Compound & Space group & System & Functional & Remark & Result \\
\hline
amorphous ternary oxide containing gallium and zinc in a mole ratio of 1 to 5 & - & O atom (neighbours Zn at 1.92 Å (which has 4 O), Zn at 1.94 Å (4 O), Zn at 1.98 Å (4 O); 2.41 Å from the defect) at interstitial H (charge -1; as H on metal; nearest metals Zn at 1.7 Å, Zn at 1.7 Å, Zn at 2.2 Å, Zn at 2.8 Å and Zn at 3.4 Å) & HSE06 on r2SCAN geometries & such values missed their lab check; a learned potential made the glass; usually not the lowest form at this charge & electric quadrupole coupling constant C_Q of the O-17 nucleus -3.14 MHz; EFG tensor asymmetry 0.39 \\
boron nitride & F-43m & Mo_i, charge state 0, defect concentration 1×10²⁰ cm⁻³, T = 300 K, within the RTA & PBEsol (partly with r2SCAN force constants) + T-matrix and Boltzmann transport & the same calculation in r2SCAN missed its lab check; from a small supercell, whose images affect the defect strongly & 50% accumulation frequency of the lattice thermal conductivity 9.9 THz; phonon mean free path ℓ at which the normalised accumulated κ is 50% 45 nm \\
an intermediate of the gas-phase insertion NiCl2 + SiF2 → Ni(SiClF2)Cl & - & triplet, with both the old and the new bonds & PW6B95-D3(BJ)//ωB97X-D3(BJ) & not checked against measurements & relative enthalpy ΔH at 298 K (isolated reactants taken as zero) -103.0 kJ/mol \\
α-cristobalite SiO2(101) with 4.9 single Si-OH groups per nm² & - & reaction O-WCl4* + AlEt3 → O-WEtCl3* + AlEt2Cl (ligand swap with a co-reactant; following O-H* + WCl5 → O-WCl4* + HCl; the grafted W is bonded to one O and one OH of the surface), lateral cell area of 1.63 nm² & r2SCAN+rVV10 & not checked against measurements; a lower path may exist & activation barrier relative to the adsorbed state 0.17 eV; ΔE‡ measured from the infinitely separated reactants -1.15 eV; reverse activation energy from the adsorbed products 0.94 eV; maximum uphill energy along the full pathway through desorption, from any state to any later one 1.30 eV \\
MoO2Cl* → MoOCl* + O* step on Mo3Si(110) with Si termination and 8.9 O per nm² preadsorbed & - & lateral cell area: 1.35 nm² & r2SCAN+rVV10//rev-vdW-DF2 & the same calculation in rev-vdW-DF2 missed its lab check on clean surfaces' barriers; the layer has a lower arrangement that the search missed; the barrier may be far too high, as the path may not begin at the reactant's lowest pose; the surface itself rearranges; the layer rearranges into a higher form than its reference, and a lower one may exist; the clean surface was searched harder than the layer & difference in gas-referenced transition-state energy between the covered and clean surfaces (covered − clean) -0.31 eV \\
bare Si(100) slab with p(2×2) dimer buckling & - & surface Si atom (bonded to 3 Si, and to N of the adsorbate; 0.5 Å below the adsorbate-free surface's top heavy atom) beside intact adsorbed EtNH2, surface coverage 0.85 nm⁻² & r2SCAN ΔSCF on r2SCAN+rVV10 geometries & - & EB(Si 2p3/2) (adsorbate-free surface E_vac = 0, calibrated to one experimental line) 104.97 eV; Si 2p3/2 chemical shift referenced to the substrate's own Si 2p3/2 line 0.73 eV; initial-state part of BE(Si 2p3/2) − BE(substrate Si 2p3/2) 0.57 eV; final-state component of the Si 2p3/2 CLS (referenced to the substrate line) 0.16 eV \\
pristine (-111) facet of m-HfO2 & - & C atom (bonded to N and 3 C; one of 2 alike) of intact adsorbed SiH2(NHtBu)2, surface coverage 0.76 nm⁻² & r2SCAN ΔSCF on r2SCAN+rVV10 geometries & its lab check passed, but had no case like this; at best metastable, as a reacted form is lower & EB(C 1s) (adsorbate-free surface E_vac = 0, calibrated to one experimental line) 291.20 eV \\
SiO2 on strained Si0.75Ge0.25(001), lattice-matched in-plane to Si & - & Si dangling bond (backed by two Si and one Ge, a model of the Pb1 centre) near the interface, 1.0 Å into the Si0.75Ge0.25 from interface 1, total charge 0, reaction: Si-F + H2O → Si-OH + HF & HISS + transition-state theory with a kT/h prefactor & one path at one site in one model; a higher saddle may be missing; not checked against measurements & log10 of the zero-point-energy-corrected forward reaction frequency in Hz (s⁻¹) at 125 °C -5.4; log10 of the zero-point-energy-corrected forward reaction frequency in Hz (s⁻¹) at 400 °C 2.3; decadic logarithm of the ZPVE-corrected rate constant of the reverse reaction in s⁻¹ at 125 °C -0.5; decadic logarithm of the ZPVE-corrected rate constant of the reverse reaction in s⁻¹ at 400 °C 5.2 \\
third transition state in the aqueous cleavage of the Si-O bond of SiF3-OGa(OH)2(H2O) (a cluster model of a silicate of Ga) by H3PO4 & - & 3 further explicit waters, etchant at 1 mol/L, associative path; at this point: Si-O forms & B3LYP-D4/C-PCM & - & Si–O distance to the leaving group 1.765 Å; imag. freq. (abs. value) 50 cm^-1; r(Si–O, forming) 3.249 Å; angle of the bond being formed to the leaving-group bond 74 deg \\
bare Ir(111) surface & - & ordered monolayer of the carboxylic acid C9H18O2 (R-COOH → RCOO* + ½ H2, R = octyl), Γ = 4.49 molecules nm⁻², 2/cell & rev-vdW-DF2 & - & number of gauche defects in the tails 0 per cell; average number of molecule–surface bonds 2 per molecule; average length of the bonds between the molecule's oxygen and surface iridium 2.11 Å \\
Si2N2O & - & recoiling Si atom, sinoite structure, axes c < b < a, bonded to 3 N and 1 O, 200-atom cell at 0 K, kicked along [-1 0.3 -0.33], 23° from pointing at a bonded neighbour, on a line that passes 0.6 Å from the O atom 1.5 Å ahead, one trajectory after a recoil of 32.6 eV & r2SCAN molecular dynamics & - & time of maximum potential energy 75.9 fs; PKA displacement magnitude Δr at maximum E_pot 2.71 Å; minimum N–N distance reached in the cell 2.09 Å; minimum N–O distance reached in the cell 1.34 Å; minimum N–Si distance reached in the cell 1.53 Å; minimum O–O distance reached in the cell 2.41 Å \\
abstraction Ga(C2H5)3(g) + F(g) → Ga(CH3CH)(C2H5)2(g) + HF(g) & - & - & transition-state theory with Eckart tunneling on PBE0-D3(BJ)//ωB97X-D3(BJ) & in ωB97M-V at 300 °C it's limited by collisions, so only an upper bound; overstated, as the saddle lies below the reactants; the pair may be trapped as a complex & log₁₀[k∞(100 °C)/(cm³ molec⁻¹ s⁻¹)] -9.3; log₁₀[k∞(200 °C)/(cm³ molec⁻¹ s⁻¹)] -9.2; log₁₀[k∞(300 °C)/(cm³ molec⁻¹ s⁻¹)] -9.2; log₁₀[k∞(400 °C)/(cm³ molec⁻¹ s⁻¹)] -9.1 \\
substrate-free ultrathin film of anatase-type TiO2 (parent space group I41/amd, (101) orientation, 6 cation layers) & - & 2×1, bare, 1 Ge for Ti per cell (39 Å²), dopants in the cation layer just beneath the outermost one & one-shot HSE06 on r2SCAN+rVV10 orbitals and geometries & the same calculation in r2SCAN+rVV10 missed its lab check & E_seg of Ge from mid-film, negative = favorable -0.032 eV per Ge \\
rutile TiO2 with 1 Sb for Ti and 1 N for O in 16 formula units & - & lowest arrangement found, stress-free, space group Fmm2, the ideal rutile cell's axes a ≤ b & r2SCAN+rVV10 & not checked against measurements; functionals disagree on whether it's polar; undoped rutile TiO2 comes out much too soft; includes local shifts around the defects & average a-axis polar displacement of titanium atoms 0.014 Å; average Ti polar off-centering along b 0.014 Å; polar displacement parallel to c averaged over titanium sites 0.000 Å \\
gallium arsenide & F-43m & Au_Ga substitutional defect at a 30° Shockley partial with As core, Burgers vector 1/6⟨112⟩, line along ⟨110⟩, glide plane (111), core structure: glide set, with its core atoms paired along the line, one defect per 16.0 Å of line & r2SCAN meta-GGA & not checked against measurements; includes the potential of a charged line, which depends on the cell & ε(0/-1) − E_VBM,bulk at the core 0.44 eV \\
bare Al(111) & - & C atom (in C8H13Pt; bonded to 3 H and C) of the adsorbed product of the step Pt(MeCp)Me3 → Pt(MeCp)Me2* + Me*, coverage 0.91 per nm² & r2SCAN on r2SCAN+rVV10 geometries & the product may have lower forms; the hole is probably overscreened in this small cell; a charge-transfer final state, so the main line may lie higher & net Bader charge of the core-ionized carbon atom, core-hole charge included -1.12 e; Bader electrons gained by the adsorbate upon core-hole creation (overestimates the charge transfer) 0.46 \\